{"formula": "O-adsorbed Au(111) (θ = 20.6 O/nm², initially adsorbate-free surface)", "case": "removal of one surface atom as Au(g), 0.87 nm² supercell", "xc": "r2SCAN+rVV10", "remark": "not checked against measurements; a rebuilt layer, which a real surface needn't reach; an upper bound", "lowest removal energy found among the sites, with any ligands supplied by the surface [eV]": 4.97}
{"formula": "Si–N bond cleavage by H3PO4 together with H3O⁺ in the silicon nitride cluster model Si(NH2)F2-N(SiH3)2 in aqueous solution", "case": "explicit solvation by 3 extra waters, 1 molar etchant in preassociated form, associative channel, distinct from the lowest channel identified", "xc": "r2SCAN-D4/SMD//B3LYP-D4", "remark": "this method missed its lab check; rough, as a constrained structure stands in for a saddle; ωB97M-V's Si-N barriers are far below those from measured etch rates", "activation free energy at 25 °C (largest rise from the reactants or any earlier minimum) [kJ mol⁻¹]": 33.5}
{"formula": "reaction Rh(acac)(cod)* → Rh(cyclo[CCH2CH2CHCHCH2CH2CH])(acac)* + H* on Rh(211) precovered with 5.6 Al per nm²", "case": "1.78 nm² cell, acac: acetylacetonate, cod: 1,5-cyclooctadiene", "xc": "optB88-vdW//rev-vdW-DF2", "remark": "the same calculation in rev-vdW-DF2 missed its lab check on clean surfaces' barriers; the clean surface was searched harder than the layer", "ΔETS relative to the clean surface (gas-phase reference for both) [eV]": 0.56}
{"formula": "As vacancy in the interfacial region between Al2O3 and the In-terminated InAs(001) substrate", "case": "2.0 Å into the InAs from interface 1, the upper cation-terminated (001) face of InAs against Al2O3, at a site bonded to 4 In, Fermi level at the VBM of InAs, against grey As", "xc": "hybrid DFT (HSE06)", "remark": "one site in one model; includes a wider rearrangement of the stack; not checked against measurements", "defect formation energy in charge state -2 [eV]": 4.75}
{"formula": "alpha-CaF2", "case": "(Na_Ca + V_F) complex, most favourable atomic arrangement for each defect charge", "xc": "hybrid DFT (HSE06)", "remark": "not checked against measurements", "relaxation volume ΔV_rel of the 0 charge state [Å³]": 0.0, "dE_f/dε for biaxial strain in the (001) plane, tension positive, q = 0 [meV/%]": 0, "strain derivative of the defect formation energy for uniaxial stress along [110] (tensile strain positive), charge state 0, minimum over defect orientations [meV/%]": -3, "dE_f/dε for uniaxial stress ∥ [110] (ε > 0 in tension, q = 0, max. over orientations) [meV/%]": 3}
{"formula": "CuAl2", "sg": "I4/mcm", "case": "Nb diffusion by exchange with a vacancy, occupying the Al lattice site, associated with a missing Al atom", "xc": "optB86b-vdW on r2SCAN geometries", "remark": "not checked against measurements", "vacancy–solute binding energy, positive for attraction [eV]": 0.85}
{"formula": "AlAs", "sg": "F-43m", "case": "As recoil, primary knock-on atom with 4 bonds to Al, directed along [0.32 -0.48 1], 26° from head-on with a bonded neighbor, aimed 1.1 Å wide of the Al atom 2.2 Å ahead, 144-atom system at 0 K", "xc": "r2SCAN molecular dynamics", "remark": "not checked against measurements; from the kinematics of one head-on collision with a free atom", "kinematic threshold energy Eth of incident H ions for any lasting lattice damage [eV]": 344, "kinematic threshold energy Eth of incident He ions for any lasting lattice damage [eV]": 93.5, "kinematic threshold energy Eth of incident B ions for any lasting lattice damage [eV]": 40.8, "kinematic threshold energy Eth of incident F ions for any lasting lattice damage [eV]": 27.9, "kinematic threshold energy Eth of incident Ar ions for any lasting lattice damage [eV]": 19.8, "kinematic threshold energy Eth of incident As ions for any lasting lattice damage [eV]": 18.0}
{"formula": "wz-GaN:Mg,W with 25% Mg and 8.33% W as percentages of all cation sites", "case": "fully relaxed Ga32Mg12W4N48 supercell, one special quasi-random structure", "xc": "HSE06 on r2SCAN+rVV10 geometries", "remark": "this method missed its lab check", "calculated electronic band gap (counting any defect levels) [eV]": 1.55}
{"formula": "amorphous In-Zn-O with In:Zn = 1:3", "case": "nearest metal to an H on metal at an O vacancy holding two H (charge 0)", "xc": "DFT (r2SCAN)", "remark": "such values missed their lab check; a learned potential made the glass; some sites include a lasting rearrangement of the glass", "magnitude of the ⁶⁷Zn quadrupole coupling constant C_Q, averaged over 11 sites where the metal is Zn [MHz]": 17.7, "lower end of the range of ⁶⁷Zn C_Q magnitudes across 11 sites occupied by zinc [MHz]": 8.1, "max abs(C_Q) of ⁶⁷Zn over 11 sites where the atom is Zn [MHz]": 30.3, "SD (1σ) of abs(C_Q) for ⁶⁷Zn over 11 Zn sites [MHz]": 5.7}
{"formula": "wurtzite Zn0.67Mg0.33O with Na on 8.33% of the cation sites and compensating vacancies on 4.17% of the O sites", "case": "stress-free, one quasi-random Zn28Mg16Na4O46 cell, single domain", "xc": "DFT-LDA", "remark": "not checked against measurements", "piezoelectric coefficient e33 [C/m2]": 1.52, "piezoelectric coefficient e31 [C/m2]": -0.46, "piezoelectric coefficient e15 [C/m2]": -0.51, "substrate-clamped piezoelectric coefficient (e31,f) [C/m2]": -1.32}
{"formula": "the reaction CCCHCHO* + O* → CCCHCO* + OH* on Ir(100)", "xc": "rev-vdW-DF2", "remark": "this method missed its lab check", "transition-state energy relative to the separately adsorbed reactants [eV]": 1.38}
{"formula": "Zn substituting for Ru at the Σ3 (111)[1-10] symmetric tilt grain boundary in CsCl-type RuAl", "case": "1.62 solute atoms per nm²", "xc": "DFT (r2SCAN)", "remark": "not checked against measurements", "ΔE_seg, most stable site, referenced to the like site in bulk RuAl (negative for binding) [eV]": -0.08}
{"formula": "tetragonal barium metatitanate", "case": "potassium atom occupying a titanium lattice site", "xc": "hybrid DFT (HSE06)", "remark": "the perfect host is probably unstable at 0 K; this charge state isn't settled", "nearest-neighbour distance dNN of K (neighbour: O), charge +1 [Å]": 2.41, "displacement of K from the lattice site in charge state +1 [Å]": 0.44, "nearest-neighbour distance dNN of K (neighbour: O), charge -3 [Å]": 2.30, "displacement of K from the lattice site in charge state -3 [Å]": 0.07}
{"formula": "bare Ge(100), with buckled dimers (p(2×2))", "case": "reaction H2 → H* + H* (dissociative adsorption), 1.28 nm² supercell", "xc": "transition-state theory on r2SCAN+rVV10", "remark": "this method missed its lab check on barriers", "lg(r/s⁻¹) per free surface site, gas → TS, 1 Torr, 100 °C": -2.8, "lg(r/s⁻¹) per free surface site, gas → TS, 1 Torr, 200 °C": -1.5, "lg(r/s⁻¹) per free surface site, gas → TS, 1 Torr, 300 °C": -0.6, "lg(r/s⁻¹) per free surface site, gas → TS, 1 Torr, 400 °C": 0.0}
{"formula": "Ag in hcp Ru at the symmetric tilt grain boundary with boundary plane (11-24) and rotation axis [1-100]", "case": "solute concentration at the boundary of 1 atom/0.65 nm²", "xc": "DFT (PBEsol)", "remark": "only its sign in r2SCAN was checked against measurements", "Rice-Wang change in work of separation per solute atom, solute at its most stable site on either fracture surface (negative if embrittling) [eV]": -1.48}
{"formula": "formation of RhH(SiCl3)Cl(CO)2 from RhCl(CO)2 and SiHCl3 by gas-phase oxidative addition", "xc": "collision-limit rate theory on CCSD(T)//ωB97X-D3(BJ)", "remark": "the same calculation in ωB97M-V missed its lab check on rates; no saddle was found, and the real rate may be far lower; may be far slower at low pressure", "decadic logarithm of an upper limit on the reaction rate constant in cm³ per molecule per second at 100 °C in the high-pressure limit": -9.6, "decadic logarithm of an upper limit on the reaction rate constant in cm³ per molecule per second at 200 °C in the high-pressure limit": -9.6, "decadic logarithm of an upper limit on the reaction rate constant in cm³ per molecule per second at 300 °C in the high-pressure limit": -9.5, "decadic logarithm of an upper limit on the reaction rate constant in cm³ per molecule per second at 400 °C in the high-pressure limit": -9.5}
{"formula": "amorphous In-Ga-Zn oxide (In:Ga:Zn = 2:1:3)", "case": "H atom (neighbours In at 1.79 Å (which has 4 O), Zn at 1.84 Å (3 O); nearest O at 2.52 and 2.52 Å) at an O vacancy holding one H (charge -1; as H on metal; the missing O was bonded to 2 In and 2 Zn; nearest metals Zn at 1.7 Å, In at 1.8 Å, Zn at 2.0 Å, In at 2.4 Å and In at 3.5 Å)", "xc": "HSE06 on r2SCAN geometries", "remark": "such values missed their lab check, which had only other elements; a learned potential made the glass; it may ionize in a larger cell; metals trap two of the electrons, and in HSE06 such forms are almost never as stable as charge +1", "²H NMR quadrupolar coupling parameter C_Q [MHz]": 0.057, "electric field gradient asymmetry parameter": 0.46}
{"formula": "the gas-phase dissociative electron attachment e⁻ + TaCl3(OiPr)2 → TaCl3(OiPr) + OiPr⁻", "xc": "r2SCAN-D4//ωB97X-D3(BJ)", "remark": "not checked against measurements", "Eth (thermochemical, 0 K) [eV]": 2.59}
{"formula": "ZrN (100) surface, bare before adsorption, with 19.1 × 10¹⁴ O atoms/cm² adsorbed", "case": "0.84 nm² supercell", "xc": "r2SCAN+rVV10", "remark": "a rebuilt layer, which a real surface needn't reach; the slab may be too thin", "mean net atomic charge (Bader) before modification, surface Zr that gains 1 added O neighbors [e]": 1.91, "mean QTAIM (Bader) atomic charge of surface Zr in the modified surface, 1 added O attached [e]": 2.40, "average backbond length to N before the modification for surface Zr bound to 1 of the added O (intact backbonds only) [Å]": 2.288, "mean bond distance from surface Zr carrying 1 added O to its back-bonded N neighbours, intact bonds, after modification [Å]": 2.305}
{"formula": "Sn diffusion along the coincidence interface of Mo(001) with TiN(001)", "case": "commensurate 8:9 interface supercell, rotated 45°, TiN strained -0.7%/-0.7%", "xc": "DFT (PBEsol)", "remark": "the same calculation in r2SCAN missed its lab check; an idealized interface", "Ea along [010], with any defect formation energy included [eV]": 2.96, "Ea along [-100], with any defect formation energy included [eV]": 2.96, "activation energy in the easiest direction minus the bulk value [eV]": -1.03, "difference between grain-boundary and bulk activation energies plus segregation energy (lowest-barrier direction) [eV]": -2.32}
{"formula": "monoclinic HfO2", "case": "(In_Hf + N_O) complex, charge -1, spin 1/2, on the O site with 3 Hf at a mean 2.08 Å, about C1 symmetry, nucleus: Hf with 6 O at 2.04 to 2.25 Å and 1 N at 2.16 Å, 2.16 Å from the atom with the most spin", "xc": "hybrid DFT (HSE06)", "remark": "this charge is never the stable one; the isotropic part lacks core polarization", "¹⁷⁷Hf isotropic hyperfine parameter a_iso [MHz]": -23.2, "¹⁷⁷Hf dipolar HFC A_dip (A∥ = A_iso + 2A_dip) [MHz]": -0.63}
{"formula": "the reaction IrCl(CO)3* → IrCl(CO)2* + CO* on Al/Ir-terminated IrAl(110) precovered with 15.6 Ir per nm²", "case": "1.02 nm² cell", "xc": "harmonic transition-state theory on rev-vdW-DF2", "remark": "this method missed its lab check on clean surfaces' barriers; the barrier may be far too high, as the path may not begin at the reactant's lowest pose; may be too fast, as any rise to the separated fragments isn't counted", "log₁₀ of the surface reaction probability per collision from the gas phase at 300 °C": 0.0}
{"formula": "AuAl2", "sg": "Fm-3m", "case": "dissolved Y, rich limits set by the pure elements or spontaneous vacancies, ignoring other compounds", "xc": "optB86b-vdW on r2SCAN geometries", "remark": "the same calculation in r2SCAN missed its lab check; may not be converged with the cell's size; this route is in doubt", "activation energy for Al-vacancy-mediated diffusion at equilibrium under Au-rich conditions, referenced to the most stable site [eV]": 1.48, "Al-rich equilibrium activation enthalpy of diffusion via V_Al, with its most stable site as the zero of energy [eV]": 2.14}
{"formula": "Zn segregated at the Σ9 (114)[1-10] symmetric tilt grain boundary in bcc W", "case": "solute concentration at the boundary of 1 atom/0.85 nm²", "xc": "DFT (r2SCAN)", "remark": "not checked against measurements", "solute energy at the fracture surface, left in place after cleavage, relative to substitutional solution in bulk W (negative = segregates) [eV]": -2.35}